DFT results

When Al2 Hf1 O6 Pb1 [R32, no. 155] is calculated with TPSS, the hole conductivity effective mass (directional harmonic mean) is 1.266 mₑ.